DFT results

transition-state theory on rev-vdW-DF2//r2SCAN+rVV10 gives the reaction C4H9S* → C4H9* + S* at a full inhibitor layer of butanethiol (bound by BuSH → C4H9S* + ½ H2; 5.6 per nm²) on bare Cu(110) (1.08 nm² cell) (remark: r2SCAN+rVV10 missed its lab check on layers' densities and losses; a surface atom is also pulled from its site; other bonds change too; the products may lie far above their lowest places; with estimated vibrations) a log10 of the backward rate constant (s⁻¹) at 250 °C of 5.2.